Calculated properties

At the PET-OMat-S (machine-learned potential) level, the (110) surface of LiLuNiGe in F-43m (6.5 Å film) shows a surface energy of 0.9 J m-2. According to Stillinger-Weber (force field), the (100) surface of Cd4HgSe5 in I-4m2 (8.6 Å film) has a surface energy of 0.7 J m-2. At the r²SCAN+D3(BJ) level, the Ru₂PtAl₃ (010) surface in Cmmm (t_film = 12.6 Å) shows a surface energy of 3.0 J m-2. According to SevenNet-l3i5 (machine-learned potential), the MoCoGe (001) surface in Pnma (t_film = 13.9 Å) has a surface energy of 2.0 J m-2. At the DFT (PBEsol) level, the La₂YNi₂B₂N₃ (100) surface in I4/mmm (t_film = 5.5 Å) shows a surface energy of 1.8 J m-2. At the DFT-LDA level, the SrMgPt₂Zn (100) surface in I-4m2 (t_film = 4.2 Å) (remark: doubtful: it includes the strain energy of another functional's geometry) shows a surface energy of 1.3 J m-2. At the DFT-LDA level, the KZrSe₂F (010) surface in P2₁/m (t_film = 5.7 Å) (remark: doubtful: it includes the strain energy of another functional's geometry) shows a surface energy of 0.7 J m-2. According to DFT (PBEsol), the Fe₆Ga (0001) surface in R-3m (t_film = 11.4 Å) has a surface energy of 3.2 J m-2. According to DFT (PBEsol), the BaAgP (11-20) surface in P6₃/mmc (t_film = 4.4 Å) has a surface energy of 0.8 J m-2. At the r2SCAN meta-GGA level, the SrSiAs₂ (110) surface in I-42d (t_film = 5.0 Å) shows a surface energy of 0.5 J m-2. At the r2SCAN meta-GGA level, the Ag₄Al₃ (11-20) surface in R3m (t_film = 7.3 Å) shows a surface energy of 1.0 J m-2. At the DFT (PBEsol) level, the (10-10) surface of Au3Cu3Ga in P63/m (12.5 Å film) shows a surface energy of 1.2 J m-2.